DFT results

When the reaction Si-O + HF → Si-F + H-O of one molecule with one Si-O bond in borophosphosilicate glass (Si28B6P4O75, B:P:Si = 3:2:14) (one representative site, d(Si–O) = 1.62 Å, ∠Si–O–Si = 143°, attacked Si bound to 4 O, leaving O to 2 Si) is calculated with rev-vdW-DF2 on r2SCAN+rVV10 geometries (remark: the same calculation in r2SCAN+rVV10 missed its lab check on reaction energies; the glass is a bond-switching model), the reaction energy (from the free gas and the empty glass, negative if favourable) is -0.02 eV.
When Be in place of Al at the 180° domain wall on (21-30) in wurtzite AlN (an IDB* with a kink every 2½ cells, whose step moves those kinks, charge -1, one defect per 82 Å² of wall) is calculated with HSE06 on r2SCAN+rVV10 geometries (remark: not checked against measurements; uncorrected for its images' field, which can attract the wall), the barrier for the wall to step through the defect (easier direction) is 0.900 eV, the barrier for the wall to step through the defect (harder direction) is 0.900 eV, the highest overall climb for the wall to pass the defect (easier direction) is 1.165 eV and the highest overall climb for the wall to pass the defect (harder direction) is 1.187 eV.